Calculated properties

According to r2SCAN meta-GGA, Pm5Cu6 (space group Cmmm) has a volume per atom of 22 A^3/atom.
According to r2SCAN meta-GGA, Ti2PbC (space group P63/mmc) has a volume per atom of 16 A^3/atom.
According to r2SCAN meta-GGA, Ca2Ti3O8 (space group C2/m) has a volume per atom of 12 A^3/atom.
According to r2SCAN meta-GGA, CaPd2As (space group Pnma) has a volume per atom of 19 A^3/atom.